Relaxed structures from a DFT study of Pt at the Σ5 (210)[001] symmetric tilt grain boundary in fcc Ir

They can include metastable forms and reference structures, such as a clean host or a free molecule. Learned potentials proposed many of the starting structures, and made any amorphous part.

A periodic cell (Ir149Pt), relaxed in r2SCAN with the first 25 atoms held:
150
Lattice="9.6125 4.2988 0 0 8.5976 0 0 0 26.6006" pbc="T T T"
Ir 0 0.479 1.174
Ir 1.923 4.778 1.174
Ir 5.767 4.778 1.174
Ir 3.845 9.077 1.174
Ir 7.69 9.077 1.174
Ir 0 3.017 1.84
Ir 3.845 3.017 1.84
Ir 1.923 7.316 1.84
Ir 5.767 7.316 1.84
Ir 7.69 11.615 1.84
Ir 0 2.996 24.702
Ir 3.845 2.996 24.702
Ir 1.923 7.295 24.702
Ir 5.767 7.295 24.702
Ir 7.69 11.594 24.702
Ir 0 0.45 25.368
Ir 1.923 4.749 25.368
Ir 5.767 4.749 25.368
Ir 3.845 9.048 25.368
Ir 7.69 9.048 25.368
Ir 1.922 2.208 26.577
Ir 0 6.507 26.577
Ir 3.845 6.507 26.577
Ir 7.69 6.507 26.577
Ir 5.767 10.806 26.577
Ir 1.923 1.299 2.747
Ir 0 5.598 2.747
Ir 3.845 5.599 2.746
Ir 7.69 5.598 2.747
Ir 5.767 9.897 2.748
Ir 1.923 3.858 3.642
Ir 5.767 3.858 3.642
Ir 0 8.156 3.643
Ir 3.845 8.156 3.643
Ir 7.69 8.156 3.643
Ir 0 2.156 4.452
Ir 3.845 2.156 4.451
Ir 1.922 6.455 4.451
Ir 5.767 6.455 4.451
Ir 7.69 10.754 4.452
Ir -0.001 4.73 5.324
Ir 3.844 4.73 5.326
Ir 7.689 4.73 5.324
Ir 1.922 9.029 5.325
Ir 5.767 9.029 5.325
Ir 1.923 3.015 6.225
Ir 5.767 3.015 6.225
Ir 0 7.314 6.227
Ir 3.845 7.314 6.229
Ir 7.69 7.314 6.227
Ir 0 1.307 7.006
Ir 1.921 5.606 7.006
Ir 5.768 5.606 7.006
Ir 3.845 9.904 7.007
Ir 7.69 9.905 7.006
Ir 3.845 3.891 7.907
Ir 7.692 3.89 7.912
Ir 1.923 8.187 7.911
Ir 5.767 8.187 7.911
Ir 9.611 8.189 7.912
Ir 1.922 2.166 8.781
Ir -0.001 6.463 8.782
Ir 3.845 6.464 8.784
Ir 7.69 6.463 8.782
Ir 5.767 10.764 8.781
Ir 0.004 0.465 9.594
Ir 1.922 4.763 9.588
Ir 5.767 4.763 9.588
Ir 3.845 9.064 9.599
Ir 7.686 9.063 9.594
Ir 3.845 3.035 10.471
Ir 1.92 7.317 10.488
Ir 5.769 7.317 10.488
Ir 9.608 7.317 10.485
Ir 7.693 11.616 10.485
Ir 1.908 1.296 11.374
Ir 0.002 5.595 11.4
Ir 3.845 5.594 11.4
Ir 7.687 5.596 11.4
Ir 5.781 9.893 11.374
Ir 1.912 3.849 12.067
Ir 5.778 3.849 12.067
Ir 3.845 8.126 12.065
Ir 7.691 8.14 12.066
Ir 9.611 12.438 12.066
Ir -0.001 2.088 13.271
Pt 3.845 2.097 13.27
Ir 1.921 6.391 13.272
Ir 5.769 6.391 13.272
Ir 7.691 10.685 13.272
Ir 1.913 3.83 14.473
Ir 5.779 3.829 14.472
Ir 0 8.121 14.473
Ir 3.846 8.107 14.474
Ir 7.692 8.121 14.473
Ir 0.004 5.581 15.141
Ir 3.846 5.579 15.141
Ir 7.688 5.581 15.141
Ir 1.91 1.281 15.167
Ir 5.782 9.879 15.167
Ir 3.846 3.019 16.069
Ir 1.922 7.301 16.051
Ir 5.77 7.301 16.051
Ir 9.609 7.302 16.055
Ir 7.694 11.6 16.054
Ir 0.005 0.445 16.944
Ir 1.923 4.743 16.949
Ir 5.768 4.743 16.949
Ir 3.846 9.044 16.938
Ir 7.687 9.043 16.944
Ir 1.923 2.146 17.759
Ir 0 6.443 17.758
Ir 3.845 6.444 17.756
Ir 7.691 6.443 17.758
Ir 5.768 10.744 17.759
Ir -0.001 3.871 18.629
Ir 3.846 3.872 18.634
Ir 7.693 3.871 18.629
Ir 1.924 8.168 18.63
Ir 5.768 8.168 18.63
Ir 0 1.286 19.532
Ir 1.921 5.585 19.533
Ir 5.769 5.584 19.533
Ir 3.845 9.882 19.532
Ir 7.69 9.883 19.532
Ir 1.924 2.993 20.314
Ir 5.768 2.992 20.314
Ir 0.001 7.291 20.312
Ir 3.846 7.292 20.311
Ir 7.691 7.291 20.312
Ir 0 4.708 21.216
Ir 3.845 4.707 21.214
Ir 7.69 4.707 21.216
Ir 1.922 9.006 21.215
Ir 5.767 9.006 21.215
Ir 0.001 2.133 22.089
Ir 3.845 2.133 22.089
Ir 1.923 6.432 22.089
Ir 5.768 6.432 22.089
Ir 7.69 10.731 22.089
Ir 1.923 3.833 22.897
Ir 5.768 3.833 22.897
Ir 0 8.131 22.896
Ir 3.845 8.131 22.896
Ir 7.69 8.132 22.896
Ir 1.923 1.276 23.791
Ir 0 5.574 23.792
Ir 3.845 5.575 23.792
Ir 7.69 5.574 23.792
Ir 5.767 9.873 23.791

A periodic cell (Ir149Pt), relaxed in r2SCAN with the first 25 atoms held:
150
Lattice="9.6125 4.2988 0 0 8.5976 0 0 0 26.6006" pbc="T T T"
Ir 0 0.479 1.174
Ir 1.923 4.778 1.174
Ir 5.767 4.778 1.174
Ir 3.845 9.077 1.174
Ir 7.69 9.077 1.174
Ir 0 3.017 1.84
Ir 3.845 3.017 1.84
Ir 1.923 7.316 1.84
Ir 5.767 7.316 1.84
Ir 7.69 11.615 1.84
Ir 0 2.996 24.702
Ir 3.845 2.996 24.702
Ir 1.923 7.295 24.702
Ir 5.767 7.295 24.702
Ir 7.69 11.594 24.702
Ir 0 0.45 25.368
Ir 1.923 4.749 25.368
Ir 5.767 4.749 25.368
Ir 3.845 9.048 25.368
Ir 7.69 9.048 25.368
Ir 1.922 2.208 26.577
Ir 0 6.507 26.577
Ir 3.845 6.507 26.577
Ir 7.69 6.507 26.577
Ir 5.767 10.806 26.577
Ir 1.922 1.299 2.746
Ir 0 5.598 2.746
Ir 3.845 5.599 2.746
Ir 7.689 5.598 2.747
Ir 5.768 9.897 2.747
Ir 1.922 3.855 3.647
Ir 5.767 3.857 3.643
Ir 0 8.156 3.644
Ir 3.845 8.156 3.644
Ir 7.69 8.156 3.643
Ir 0 2.155 4.448
Ir 3.845 2.155 4.448
Ir 1.922 6.456 4.451
Ir 5.767 6.455 4.451
Ir 7.69 10.753 4.451
Ir 3.846 4.731 5.323
Ir 7.688 4.732 5.323
Ir 1.922 9.028 5.326
Ir 5.768 9.03 5.323
Ir 9.61 9.03 5.323
Ir 1.922 3.016 6.223
Ir 5.769 3.016 6.231
Ir 0 7.314 6.229
Ir 3.845 7.314 6.229
Ir 7.688 7.315 6.231
Ir -0.001 1.306 7.007
Ir 1.922 5.607 7.002
Ir 5.768 5.606 7.006
Ir 3.845 9.904 7.007
Ir 7.689 9.905 7.006
Ir 0.002 3.89 7.907
Ir 3.844 3.89 7.907
Ir 7.694 3.89 7.914
Ir 1.923 8.187 7.918
Ir 5.764 8.189 7.914
Ir 1.922 2.168 8.762
Ir 0 6.463 8.786
Ir 3.845 6.464 8.786
Ir 7.691 6.459 8.783
Ir 5.766 10.758 8.784
Ir 1.922 4.763 9.586
Ir 5.762 4.755 9.592
Ir 9.607 4.758 9.592
Ir 3.85 9.057 9.592
Ir 7.694 9.054 9.592
Ir 0.001 3.031 10.479
Ir 3.843 3.031 10.479
Ir 1.922 7.305 10.498
Ir 5.776 7.311 10.484
Ir 7.68 11.61 10.483
Ir 3.851 5.592 11.4
Ir 7.7 5.596 11.401
Ir 5.756 9.895 11.402
Ir 9.605 9.891 11.399
Pt 1.922 1.295 11.463
Ir 5.767 3.841 12.065
Ir 1.922 3.883 12.074
Ir 3.878 8.116 12.068
Ir 7.69 8.139 12.065
Ir 9.578 12.414 12.068
Ir 3.88 2.105 13.322
Ir 1.922 6.383 13.26
Ir 5.762 6.393 13.256
Ir 9.578 6.404 13.32
Ir 7.696 10.691 13.256
Ir 1.924 3.816 14.476
Ir 5.771 3.827 14.476
Ir 0.007 8.137 14.473
Ir 3.841 8.137 14.473
Ir 7.689 8.126 14.476
Ir 1.923 1.284 15.147
Ir 0.003 5.588 15.142
Ir 3.844 5.589 15.141
Ir 7.68 5.585 15.144
Ir 5.779 9.883 15.145
Ir -0.001 3.005 16.051
Ir 3.847 3.005 16.051
Ir 1.923 7.305 16.05
Ir 5.765 7.308 16.054
Ir 7.694 11.607 16.054
Ir 0.001 0.446 16.949
Ir 1.923 4.746 16.943
Ir 5.767 4.746 16.945
Ir 3.846 9.044 16.949
Ir 7.692 9.045 16.945
Ir 1.923 2.148 17.757
Ir 0.002 6.445 17.754
Ir 3.844 6.445 17.754
Ir 7.689 6.446 17.756
Ir 5.769 10.745 17.756
Ir 0.001 3.871 18.631
Ir 3.846 3.871 18.63
Ir 7.691 3.872 18.63
Ir 1.924 8.17 18.629
Ir 5.768 8.171 18.63
Ir 0 1.287 19.533
Ir 1.922 5.584 19.531
Ir 5.767 5.585 19.532
Ir 3.845 9.885 19.533
Ir 7.691 9.884 19.532
Ir 1.924 2.994 20.311
Ir 5.769 2.994 20.311
Ir 0.002 7.293 20.31
Ir 3.846 7.293 20.31
Ir 7.691 7.293 20.311
Ir 0 4.71 21.216
Ir 3.845 4.71 21.216
Ir 7.69 4.709 21.214
Ir 1.922 9.008 21.215
Ir 5.768 9.008 21.214
Ir 0.001 2.134 22.089
Ir 3.845 2.134 22.089
Ir 1.923 6.433 22.089
Ir 5.768 6.433 22.089
Ir 7.69 10.732 22.089
Ir 1.923 3.834 22.896
Ir 5.768 3.833 22.896
Ir 0 8.132 22.895
Ir 3.845 8.133 22.895
Ir 7.69 8.132 22.896
Ir 1.922 1.277 23.792
Ir 0 5.575 23.792
Ir 3.845 5.575 23.791
Ir 7.69 5.575 23.792
Ir 5.767 9.874 23.791

A periodic cell (Ir149Pt), relaxed in r2SCAN with the first 25 atoms held:
150
Lattice="9.6125 4.2988 0 0 8.5976 0 0 0 26.6006" pbc="T T T"
Ir 0 0.479 1.174
Ir 1.923 4.778 1.174
Ir 5.767 4.778 1.174
Ir 3.845 9.077 1.174
Ir 7.69 9.077 1.174
Ir 0 3.017 1.84
Ir 3.845 3.017 1.84
Ir 1.923 7.316 1.84
Ir 5.767 7.316 1.84
Ir 7.69 11.615 1.84
Ir 0 2.996 24.702
Ir 3.845 2.996 24.702
Ir 1.923 7.295 24.702
Ir 5.767 7.295 24.702
Ir 7.69 11.594 24.702
Ir 0 0.45 25.368
Ir 1.923 4.749 25.368
Ir 5.767 4.749 25.368
Ir 3.845 9.048 25.368
Ir 7.69 9.048 25.368
Ir 1.922 2.208 26.577
Ir 0 6.507 26.577
Ir 3.845 6.507 26.577
Ir 7.69 6.507 26.577
Ir 5.767 10.806 26.577
Ir 1.922 1.3 2.747
Ir 0 5.599 2.747
Ir 3.845 5.599 2.747
Ir 7.69 5.599 2.748
Ir 5.767 9.898 2.748
Ir 1.922 3.858 3.643
Ir 5.768 3.858 3.643
Ir 0 8.157 3.644
Ir 3.845 8.157 3.644
Ir 7.689 8.157 3.644
Ir 0 2.157 4.451
Ir 3.845 2.157 4.451
Ir 1.922 6.456 4.452
Ir 5.767 6.456 4.451
Ir 7.69 10.755 4.451
Ir -0.001 4.733 5.323
Ir 3.844 4.732 5.323
Ir 7.689 4.731 5.326
Ir 1.922 9.031 5.325
Ir 5.767 9.03 5.326
Ir 1.922 3.017 6.228
Ir 5.767 3.017 6.228
Ir 0 7.315 6.229
Ir 3.844 7.315 6.229
Ir 7.689 7.315 6.229
Ir -0.001 1.309 7.005
Ir 1.922 5.606 7.008
Ir 5.766 5.607 7.007
Ir 3.845 9.907 7.005
Ir 7.691 9.906 7.007
Ir 0 3.89 7.91
Ir 3.845 3.89 7.91
Ir 7.691 3.891 7.912
Ir 1.923 8.189 7.912
Ir 5.767 8.19 7.911
Ir 1.922 2.168 8.783
Ir 0.001 6.465 8.787
Ir 3.843 6.465 8.787
Ir 7.688 6.466 8.785
Ir 5.769 10.765 8.785
Ir -0.001 0.466 9.588
Ir 1.922 4.766 9.594
Ir 5.766 4.766 9.593
Ir 3.845 9.064 9.589
Ir 7.691 9.065 9.593
Ir 3.845 3.02 10.488
Ir 1.922 7.321 10.49
Ir 5.764 7.324 10.487
Ir 9.611 7.319 10.488
Ir 7.692 11.623 10.487
Ir 1.921 1.298 11.394
Ir 0.001 5.604 11.399
Ir 3.842 5.604 11.4
Ir 7.679 5.598 11.397
Ir 5.777 9.897 11.397
Ir 1.922 3.835 12.062
Ir 5.767 3.845 12.063
Ir 7.689 8.144 12.063
Ir 0.005 8.158 12.067
Ir 3.838 8.158 12.067
Ir 3.878 2.115 13.219
Ir 9.579 6.412 13.219
Ir 1.922 6.38 13.287
Ir 5.764 6.39 13.286
Ir 7.694 10.689 13.286
Ir 5.769 3.822 14.474
Ir 1.924 3.865 14.466
Ir 3.879 8.097 14.471
Ir 7.69 8.122 14.474
Ir 9.581 12.395 14.471
Pt 1.923 1.279 15.078
Ir 3.853 5.578 15.142
Ir 7.703 5.582 15.139
Ir 5.757 9.88 15.139
Ir 9.606 9.877 15.142
Ir 1.924 7.29 16.042
Ir 0.002 3.016 16.06
Ir 3.845 3.016 16.06
Ir 5.777 7.295 16.056
Ir 7.682 11.594 16.056
Ir 5.764 4.735 16.946
Ir 9.608 4.738 16.945
Ir 3.851 9.037 16.945
Ir 7.694 9.034 16.946
Ir 1.923 4.743 16.952
Ir 1.923 2.148 17.777
Ir 0 6.443 17.755
Ir 3.846 6.443 17.755
Ir 7.692 6.439 17.756
Ir 5.767 10.738 17.756
Ir 0.002 3.87 18.634
Ir 3.845 3.87 18.634
Ir 7.695 3.871 18.627
Ir 1.923 8.168 18.623
Ir 5.764 8.17 18.627
Ir -0.001 1.285 19.532
Ir 1.922 5.586 19.537
Ir 5.768 5.584 19.533
Ir 3.845 9.882 19.532
Ir 7.689 9.883 19.532
Ir 1.924 2.994 20.315
Ir 5.771 2.993 20.308
Ir 0.001 7.291 20.31
Ir 3.846 7.291 20.31
Ir 7.689 7.293 20.308
Ir 3.847 4.708 21.217
Ir 7.689 4.709 21.217
Ir 1.922 9.006 21.215
Ir 5.769 9.008 21.217
Ir 9.61 9.008 21.216
Ir 0 2.132 22.092
Ir 3.846 2.132 22.092
Ir 1.923 6.433 22.09
Ir 5.768 6.432 22.089
Ir 7.691 10.73 22.089
Ir 1.922 3.831 22.891
Ir 5.768 3.832 22.896
Ir 0 8.131 22.895
Ir 3.846 8.131 22.895
Ir 7.69 8.131 22.896
Ir 1.922 1.276 23.793
Ir 0 5.575 23.793
Ir 3.845 5.575 23.793
Ir 7.689 5.575 23.791
Ir 5.768 9.874 23.791

A periodic cell (Ir149Pt), relaxed in r2SCAN with the first 25 atoms held:
150
Lattice="9.6125 4.2988 0 0 8.5976 0 0 0 26.6006" pbc="T T T"
Ir 0 0.479 1.174
Ir 1.923 4.778 1.174
Ir 5.767 4.778 1.174
Ir 3.845 9.077 1.174
Ir 7.69 9.077 1.174
Ir 0 3.017 1.84
Ir 3.845 3.017 1.84
Ir 1.923 7.316 1.84
Ir 5.767 7.316 1.84
Ir 7.69 11.615 1.84
Ir 0 2.996 24.702
Ir 3.845 2.996 24.702
Ir 1.923 7.295 24.702
Ir 5.767 7.295 24.702
Ir 7.69 11.594 24.702
Ir 0 0.45 25.368
Ir 1.923 4.749 25.368
Ir 5.767 4.749 25.368
Ir 3.845 9.048 25.368
Ir 7.69 9.048 25.368
Ir 1.922 2.208 26.577
Ir 0 6.507 26.577
Ir 3.845 6.507 26.577
Ir 7.69 6.507 26.577
Ir 5.767 10.806 26.577
Ir 1.923 1.301 2.746
Ir 0 5.6 2.747
Ir 3.845 5.601 2.747
Ir 7.69 5.6 2.747
Ir 5.767 9.899 2.745
Ir 1.922 3.86 3.643
Ir 5.768 3.86 3.643
Ir -0.001 8.16 3.643
Ir 3.845 8.159 3.644
Ir 7.69 8.16 3.643
Ir 3.845 2.16 4.45
Ir 1.923 6.458 4.451
Ir 5.767 6.458 4.451
Ir 9.61 6.46 4.454
Ir 7.692 10.759 4.453
Ir 0 4.735 5.323
Ir 3.844 4.737 5.324
Ir 7.689 4.735 5.323
Ir 1.921 9.035 5.324
Ir 5.767 9.034 5.325
Ir 1.922 3.022 6.227
Ir 5.767 3.023 6.227
Ir 0.002 7.321 6.231
Ir 3.844 7.321 6.234
Ir 7.687 7.321 6.231
Ir 1.921 5.611 7.006
Ir 5.768 5.611 7.006
Ir 9.608 5.61 7.007
Ir 3.844 9.92 6.989
Ir 7.693 9.909 7.007
Ir 0.002 3.893 7.915
Ir 3.845 3.895 7.917
Ir 7.687 3.893 7.915
Ir 1.907 8.188 7.901
Ir 5.783 8.188 7.901
Ir 1.902 2.188 8.779
Ir -0.001 6.472 8.789
Ir 3.845 6.455 8.781
Ir 7.69 6.472 8.789
Ir 5.786 10.785 8.778
Ir 0.006 0.473 9.593
Ir 1.919 4.772 9.594
Ir 5.77 4.772 9.594
Pt 3.844 9.074 9.587
Ir 7.682 9.071 9.593
Ir 3.844 3.05 10.498
Ir 1.91 7.314 10.505
Ir 5.778 7.314 10.505
Ir 9.611 7.326 10.493
Ir 7.69 11.625 10.493
Ir 1.911 1.309 11.425
Ir 0.002 5.612 11.401
Ir 3.844 5.608 11.402
Ir 7.686 5.612 11.401
Ir 5.776 9.906 11.426
Ir 1.917 3.855 12.068
Ir 5.771 3.855 12.068
Ir 3.844 8.166 12.073
Ir 7.695 8.159 12.071
Ir 9.605 12.458 12.072
Ir 0.007 2.09 13.269
Ir 3.844 2.099 13.279
Ir 1.917 6.38 13.289
Ir 5.772 6.381 13.287
Ir 7.682 10.688 13.269
Ir 1.925 3.817 14.477
Ir 5.768 3.817 14.477
Ir 0 8.113 14.477
Ir 3.846 8.108 14.472
Ir 7.693 8.113 14.477
Ir 1.924 1.278 15.139
Ir 3.846 5.576 15.144
Ir 7.693 5.578 15.141
Ir 5.768 9.876 15.139
Ir 9.611 9.876 15.141
Ir 5.769 7.294 16.05
Ir 0.002 2.997 16.053
Ir 3.846 2.996 16.052
Ir 1.923 7.294 16.05
Ir 7.69 11.595 16.053
Ir 0.001 0.437 16.945
Ir 1.923 4.736 16.946
Ir 5.768 4.736 16.946
Ir 3.846 9.033 16.94
Ir 7.69 9.035 16.945
Ir 1.924 2.137 17.754
Ir 0 6.437 17.755
Ir 3.845 6.437 17.755
Ir 7.691 6.437 17.755
Ir 5.767 10.735 17.754
Ir 0.001 3.864 18.629
Ir 3.846 3.864 18.629
Ir 7.691 3.864 18.629
Ir 1.924 8.163 18.628
Ir 5.768 8.163 18.628
Ir 0 1.28 19.53
Ir 1.922 5.579 19.531
Ir 5.767 5.579 19.531
Ir 3.845 9.877 19.531
Ir 7.69 9.877 19.53
Ir 1.924 2.988 20.31
Ir 5.769 2.988 20.31
Ir 0.001 7.287 20.31
Ir 3.846 7.287 20.31
Ir 7.691 7.287 20.31
Ir 0 4.704 21.214
Ir 3.845 4.705 21.215
Ir 7.69 4.704 21.214
Ir 1.922 9.003 21.214
Ir 5.767 9.003 21.214
Ir 0 2.13 22.088
Ir 3.845 2.13 22.088
Ir 1.923 6.429 22.088
Ir 5.768 6.429 22.088
Ir 7.691 10.728 22.088
Ir 1.922 3.831 22.895
Ir 5.768 3.831 22.895
Ir 0 8.129 22.895
Ir 3.845 8.13 22.896
Ir 7.69 8.129 22.895
Ir 1.922 1.275 23.791
Ir 0 5.574 23.791
Ir 3.845 5.574 23.791
Ir 7.69 5.574 23.791
Ir 5.768 9.872 23.791

A periodic cell (Ir149Pt), relaxed in r2SCAN with the first 25 atoms held:
150
Lattice="9.6125 4.2988 0 0 8.5976 0 0 0 26.6006" pbc="T T T"
Ir 0 0.479 1.174
Ir 1.923 4.778 1.174
Ir 5.767 4.778 1.174
Ir 3.845 9.077 1.174
Ir 7.69 9.077 1.174
Ir 0 3.017 1.84
Ir 3.845 3.017 1.84
Ir 1.923 7.316 1.84
Ir 5.767 7.316 1.84
Ir 7.69 11.615 1.84
Ir 0 2.996 24.702
Ir 3.845 2.996 24.702
Ir 1.923 7.295 24.702
Ir 5.767 7.295 24.702
Ir 7.69 11.594 24.702
Ir 0 0.45 25.368
Ir 1.923 4.749 25.368
Ir 5.767 4.749 25.368
Ir 3.845 9.048 25.368
Ir 7.69 9.048 25.368
Ir 1.922 2.208 26.577
Ir 0 6.507 26.577
Ir 3.845 6.507 26.577
Ir 7.69 6.507 26.577
Ir 5.767 10.806 26.577
Ir 1.922 1.298 2.748
Ir 0 5.597 2.747
Ir 3.845 5.597 2.748
Ir 7.69 5.597 2.747
Ir 5.768 9.896 2.748
Ir 1.922 3.856 3.644
Ir 5.767 3.856 3.644
Ir -0.001 8.154 3.644
Ir 3.845 8.155 3.644
Ir 7.69 8.154 3.644
Ir -0.001 2.154 4.452
Ir 3.845 2.154 4.452
Ir 1.922 6.453 4.452
Ir 5.767 6.453 4.452
Ir 7.69 10.751 4.452
Ir -0.001 4.728 5.326
Ir 3.844 4.728 5.325
Ir 7.689 4.728 5.326
Ir 1.921 9.026 5.325
Ir 5.767 9.026 5.325
Ir 1.922 3.011 6.229
Ir 5.767 3.011 6.229
Ir 0 7.31 6.229
Ir 3.845 7.31 6.229
Ir 7.689 7.31 6.229
Ir -0.001 1.302 7.008
Ir 1.922 5.601 7.007
Ir 5.766 5.601 7.007
Ir 3.844 9.899 7.007
Ir 7.689 9.899 7.008
Ir 0 3.883 7.911
Ir 3.845 3.883 7.911
Ir 7.689 3.883 7.911
Ir 1.923 8.182 7.912
Ir 5.767 8.182 7.912
Ir 1.922 2.158 8.785
Ir -0.001 6.457 8.785
Ir 3.844 6.457 8.785
Ir 7.689 6.457 8.785
Ir 5.766 10.755 8.785
Ir 0 0.457 9.592
Ir 1.922 4.756 9.591
Ir 5.767 4.756 9.591
Ir 3.844 9.053 9.597
Ir 7.689 9.055 9.592
Ir 0.001 3.014 10.487
Ir 3.844 3.013 10.487
Ir 1.921 7.311 10.489
Ir 5.768 7.311 10.489
Ir 7.688 11.612 10.487
Ir 1.922 1.294 11.4
Ir 3.844 5.592 11.396
Ir 7.692 5.593 11.399
Ir 5.766 9.891 11.4
Ir 9.609 9.891 11.4
Ir 1.924 3.836 12.062
Ir 5.765 3.836 12.062
Ir 3.844 8.127 12.066
Ir 7.69 8.132 12.062
Ir 9.611 12.431 12.062
Ir 0.007 2.09 13.273
Ir 3.845 2.1 13.26
Ir 1.917 6.382 13.254
Ir 5.772 6.382 13.255
Ir 7.683 10.688 13.273
Ir 1.917 3.837 14.47
Ir 5.774 3.837 14.47
Ir 3.846 8.149 14.466
Ir 7.697 8.141 14.467
Ir 9.607 12.44 14.467
Ir 1.914 1.295 15.114
Ir 0.004 5.598 15.14
Ir 3.846 5.594 15.137
Ir 7.687 5.598 15.139
Ir 5.777 9.892 15.114
Ir -0.001 3.012 16.048
Ir 3.846 3.036 16.04
Ir 1.912 7.299 16.034
Ir 5.78 7.299 16.034
Ir 7.692 11.61 16.047
Ir 0.008 0.454 16.944
Ir 1.92 4.753 16.943
Ir 5.771 4.753 16.943
Ir 7.683 9.052 16.944
Pt 3.845 9.056 16.951
Ir 1.904 2.168 17.761
Ir 3.845 6.435 17.758
Ir 0 6.452 17.751
Ir 7.691 6.452 17.751
Ir 5.787 10.766 17.761
Ir 0.003 3.874 18.625
Ir 3.846 3.876 18.623
Ir 7.688 3.874 18.625
Ir 1.908 8.169 18.639
Ir 5.784 8.169 18.639
Ir 1.921 5.59 19.532
Ir 5.768 5.59 19.532
Ir 9.608 5.589 19.532
Ir 3.844 9.899 19.55
Ir 7.693 9.888 19.532
Ir 1.924 3 20.311
Ir 5.768 3 20.311
Ir 0.004 7.299 20.308
Ir 3.846 7.299 20.304
Ir 7.688 7.299 20.308
Ir 0 4.712 21.216
Ir 3.845 4.714 21.215
Ir 7.689 4.712 21.216
Ir 1.922 9.012 21.215
Ir 5.767 9.012 21.215
Ir 3.845 2.137 22.09
Ir 1.923 6.435 22.089
Ir 5.767 6.435 22.089
Ir 9.611 6.437 22.087
Ir 7.692 10.735 22.087
Ir 1.922 3.835 22.896
Ir 5.768 3.835 22.896
Ir 0 8.136 22.896
Ir 3.845 8.134 22.895
Ir 7.691 8.136 22.896
Ir 1.923 1.278 23.793
Ir 0 5.577 23.791
Ir 3.845 5.578 23.792
Ir 7.689 5.577 23.791
Ir 5.767 9.875 23.793

A periodic cell (Ir149Pt), relaxed in r2SCAN with the first 25 atoms held:
150
Lattice="9.6125 4.2988 0 0 8.5976 0 0 0 26.6006" pbc="T T T"
Ir 0 0.479 1.174
Ir 1.923 4.778 1.174
Ir 5.767 4.778 1.174
Ir 3.845 9.077 1.174
Ir 7.69 9.077 1.174
Ir 0 3.017 1.84
Ir 3.845 3.017 1.84
Ir 1.923 7.316 1.84
Ir 5.767 7.316 1.84
Ir 7.69 11.615 1.84
Ir 0 2.996 24.702
Ir 3.845 2.996 24.702
Ir 1.923 7.295 24.702
Ir 5.767 7.295 24.702
Ir 7.69 11.594 24.702
Ir 0 0.45 25.368
Ir 1.923 4.749 25.368
Ir 5.767 4.749 25.368
Ir 3.845 9.048 25.368
Ir 7.69 9.048 25.368
Ir 1.922 2.208 26.577
Ir 0 6.507 26.577
Ir 3.845 6.507 26.577
Ir 7.69 6.507 26.577
Ir 5.767 10.806 26.577
Ir 1.922 1.301 2.747
Ir 0 5.599 2.747
Ir 7.69 5.599 2.747
Ir 5.768 9.898 2.747
Ir 3.845 5.598 2.753
Ir 1.923 3.859 3.642
Ir 5.766 3.859 3.642
Ir 0 8.159 3.644
Ir 3.845 8.159 3.643
Ir 7.69 8.159 3.644
Ir 1.921 6.459 4.45
Ir 5.769 6.459 4.449
Ir -0.001 2.16 4.451
Ir 3.845 2.158 4.451
Ir 7.69 10.758 4.451
Ir 3.844 4.735 5.327
Ir 7.691 4.737 5.326
Ir 1.922 9.033 5.325
Ir 5.766 9.033 5.326
Ir 9.61 9.035 5.326
Ir 1.92 3.021 6.227
Ir 5.769 3.021 6.227
Ir 3.845 7.321 6.228
Ir 7.691 7.319 6.228
Ir 9.611 11.618 6.228
Ir 0.005 1.316 7.011
Ir 1.922 5.613 7.003
Ir 5.767 5.613 7.002
Ir 3.844 9.913 7.01
Ir 7.684 9.914 7.011
Ir 3.845 3.911 7.884
Ir 7.694 3.895 7.912
Ir 1.922 8.192 7.912
Ir 5.768 8.192 7.912
Ir 9.609 8.194 7.912
Ir 1.911 2.167 8.776
Ir 0.001 6.471 8.787
Ir 3.845 6.469 8.79
Ir 7.688 6.471 8.787
Ir 5.778 10.765 8.775
Ir 1.909 4.783 9.587
Ir 5.78 4.783 9.588
Ir 9.611 4.771 9.594
Ir 3.844 9.047 9.587
Ir 7.69 9.069 9.594
Ir 0.004 3.027 10.49
Pt 3.844 3.018 10.481
Ir 1.92 7.329 10.491
Ir 5.768 7.329 10.491
Ir 7.685 11.625 10.49
Ir 1.91 1.3 11.425
Ir 3.844 5.62 11.408
Ir 7.691 5.606 11.406
Ir 5.778 9.898 11.424
Ir 9.61 9.905 11.406
Ir 1.907 3.863 12.072
Ir 5.782 3.863 12.072
Ir 0.002 8.154 12.069
Ir 3.844 8.152 12.069
Ir 7.686 8.155 12.069
Ir 3.845 2.07 13.328
Ir 1.922 6.393 13.282
Ir 5.767 6.394 13.282
Ir 9.603 6.389 13.282
Ir 7.698 10.688 13.282
Ir 1.928 3.812 14.473
Ir 5.764 3.812 14.473
Ir 3.846 8.112 14.479
Ir 7.693 8.114 14.477
Ir 9.611 12.413 14.477
Ir 1.917 1.276 15.148
Ir 0.002 5.577 15.142
Ir 3.846 5.575 15.14
Ir 7.689 5.577 15.142
Ir 5.773 9.874 15.149
Ir 3.845 2.991 16.048
Ir 0 2.997 16.051
Ir 1.922 7.294 16.052
Ir 5.768 7.294 16.052
Ir 7.691 11.595 16.052
Ir 1.924 4.734 16.944
Ir 5.767 4.734 16.944
Ir 9.611 4.735 16.947
Ir 3.845 9.033 16.949
Ir 7.692 9.033 16.947
Ir 1.922 2.137 17.757
Ir 0 6.435 17.756
Ir 3.845 6.436 17.755
Ir 7.69 6.435 17.756
Ir 5.768 10.735 17.757
Ir 0.001 3.863 18.63
Ir 3.845 3.863 18.631
Ir 7.69 3.863 18.63
Ir 1.923 8.162 18.63
Ir 5.768 8.162 18.63
Ir -0.001 1.279 19.532
Ir 1.922 5.578 19.53
Ir 5.767 5.578 19.531
Ir 3.844 9.877 19.532
Ir 7.689 9.877 19.532
Ir 1.924 2.988 20.311
Ir 5.768 2.988 20.311
Ir 0.001 7.287 20.311
Ir 3.846 7.286 20.311
Ir 7.691 7.287 20.311
Ir 0 4.704 21.215
Ir 3.845 4.705 21.216
Ir 7.689 4.704 21.215
Ir 1.922 9.003 21.215
Ir 5.767 9.003 21.215
Ir 0 2.13 22.089
Ir 3.845 2.13 22.089
Ir 1.922 6.429 22.089
Ir 5.768 6.429 22.088
Ir 7.69 10.728 22.089
Ir 1.922 3.83 22.896
Ir 5.768 3.831 22.896
Ir 0 8.129 22.896
Ir 3.845 8.129 22.895
Ir 7.69 8.13 22.896
Ir 1.922 1.275 23.792
Ir 0 5.573 23.791
Ir 3.845 5.574 23.791
Ir 7.689 5.574 23.791
Ir 5.767 9.872 23.792
